Simulation summary

With optPBE-vdW, we obtain for Sn substituting for Ir in NbIr3 (Pm-3m) (1 in 24) a density of states within about 0.4 eV of the Fermi level of 0.457 states/eV per atom.
Calculations on trigonal Ge₃Si₂C (No. 156) with BEEF-vdW yield a density of states within about 0.4 eV of the Fermi level of 0.098 states/eV per atom.
Calculations on Ge incorporated on the C sublattice (Ge_{C}) (site 3 of 3) in monoclinic Zr₂Ta₃C₅ (No. 12) (1 in every 15 substituted) with r2SCAN-L yield a density of states within about 0.4 eV of the Fermi level of 0.289 states/eV per atom.
With DFT (PBEsol), we obtain for a neutral U-on-Ni antisite defect (U_{Ni}) in cubic UNi₄Al (No. 216) (supercell size: 24 atoms) a density of states within about 0.4 eV of the Fermi level of 1.349 states/eV per atom.
With BEEF-vdW, we obtain for orthorhombic La₂Pt₃NiSi₄ (No. 21) a density of states within about 0.4 eV of the Fermi level of 0.555 states/eV per atom.
Calculations on a neutral Rh vacancy in FeRh2Al3 (P4/mmm) (24-atom cell) with rMS-RPBEl yield a density of states within about 0.4 eV of the Fermi level of 0.438 states/eV per atom.
With DFT (PBEsol), we obtain for Cl incorporated on the S sublattice (Cl_{S}) in a sheet of Cu₂VS₄ (1 in every 16 substituted) a density of states within about 0.4 eV of the Fermi level of 0.594 states/eV per atom, a spin polarisation near the Fermi level of -5.94 %, a net spin moment of the cell of 1.335 μB and a largest spin moment on one atom of 0.082 μB.
Calculations on tetragonal BaFeRhAs₂ (No. 119) with DFT (r2SCAN) yield a density of states within about 0.4 eV of the Fermi level of 0.519 states/eV per atom.
Calculations on orthorhombic Nb₃W₂Mo₂ (No. 69) with hybrid DFT (HSE06) yield a density of states within about 0.4 eV of the Fermi level of 0.517 states/eV per atom.
Calculations on P incorporated on the Te sublattice (P_{Te}) (site 2 of 3) in 1T'-TaTe₂ (1 in every 18 substituted) with DFT (r2SCAN) (remark: doubtful: the cells may differ in a second way, such as a distortion that only some of them made, so their differences needn't come from the stated change) yield a density of states within about 0.4 eV of the Fermi level of 0.367 states/eV per atom.
Calculations on Cd incorporated on the Cu sublattice (Cd_{Cu}) in tetragonal AgCu₂I₄ (No. 111) (1 in every 8 substituted) with DFT (r2SCAN) yield a density of states within about 0.4 eV of the Fermi level of 0.706 states/eV per atom.
With DFT (r2SCAN), we obtain for Ti incorporated on the vanadium sublattice (Ti_{V}) (8-fold site) in hexagonal V₅BGe₃ (No. 193) (1 in every 20 substituted) a density of states within about 0.4 eV of the Fermi level of 0.655 states/eV per atom.
Calculations on monoclinic Mo₄Al₄B₁₅C (No. 8) with r2SCAN+SOC yield a density of states within about 0.4 eV of the Fermi level of 0.267 states/eV per atom.
Calculations on rhombohedral Zr₂Ti₂VN₅ (No. 166) with DFT (r2SCAN) (remark: doubtful: the cell's symmetry or starting geometry may have kept it from a lower structure) yield a density of states within about 0.4 eV of the Fermi level of 0.486 states/eV per atom.
With DFT (PBEsol), we obtain for Bi incorporated on the Sn sublattice (Bi_{Sn}) in a sheet of TiNiSnS₃ (1 in every 6 substituted) a density of states within about 0.4 eV of the Fermi level of 0.446 states/eV per atom.
With DFT (PBEsol), we obtain for a neutral Ge vacancy (site 1 of 2) in SrLaIr4Ge4 (P4/mmm) (30-atom cell) a density of states within about 0.4 eV of the Fermi level of 0.415 states/eV per atom.